Simulation summary

Compound & Space group & Case & Method & Remark & Substitutional energy [eV] \\
\hline
Pd2Te3 & R-3c & I(Te), substituted fraction x = 1/18 & HSE06 hybrid DFT & - & 0.3 \\
ZrNi2Si2 & I4/mmm & Ag substituting for Ni, 1 in 10 & MACE-MPA-0 (machine-learned potential) & - & 1.9 \\
CaLaSe2 & I4_1/amd & Br(Se), substituted fraction x = 1/16 & optB88-vdW & doubtful: it includes the strain energy of another functional's geometry & 0.9 \\
iridium & I4/mmm & Re(Ir), substituted fraction x = 1/36 & r2SCAN meta-GGA & - & -0.8 \\
Hf5TiC3N3 & P3m1 & Si(C) (site 1 of 3), substituted fraction x = 1/9 & r2SCAN meta-GGA & doubtful & 3.1 \\
CaSn2Br6 & C2/m & Ga substituting for Sn, 1 in 6 & optB86b-vdW & doubtful: it includes the strain energy of another functional's geometry & 0.9 \\
HfGe3O8 & C2/m & Ga(Ge) (site 2 of 2), substituted fraction x = 1/9 & HSE06 hybrid DFT & doubtful: it includes the strain energy of another functional's geometry & 2.0 \\
NbMnRu2 & P4/mmm & Ti(Mn), substituted fraction x = 1/8 & PET-OMat-S (machine-learned potential) & - & -1.3 \\
Pb2TiSnO6 & R3 & In(Pb) (site 2 of 2), substituted fraction x = 1/8 & r2SCAN meta-GGA & doubtful: a label or description may not fit the structure that was computed & 1.4 \\
wolframite-type magnesium molybdate & - & Ca(Mg), substituted fraction x = 1/4 & r2SCAN meta-GGA & - & -0.6 \\
SrMgH4 & Cmc21 & La substituting for Sr, 1 in 8 & SevenNet-0 (machine-learned potential) & - & -0.6 \\
Y4SiGeS2 & I-4m2 & P substituting for Ge, 1 in 4 & r²SCAN+SOC & - & -1.9 \\